Simulation summary

a-InGaZnO₄ model prepared by cooling at 270 K/ps, Ga atom (neighbours O at 1.85, 1.87 and 1.92 Å; H at 1.57 Å; nearest metal Zn at 3.04 Å; 1.57 Å from the defect) at an O vacancy holding two H (charge +2; as one H on metal and a hydroxyl; the missing O was bonded to 2 In and 1 Ga; nearest metals Ga at 1.8 Å, In at 2.4 Å, Zn at 2.9 Å, In at 3.0 Å and In at 3.7 Å) by r2SCAN (remark: not checked against measurements; a learned potential made the glass; without the cell's charged background, about 0.2 eV higher per unit of positive charge; with the core hole its sign may differ) => initial-state ΔBE(Ga 1s) vs. the Ga mean in the defect-free film 0.40 eV, initial-state ΔBE(Ga 1s) vs. the same atom without the defect 0.03 eV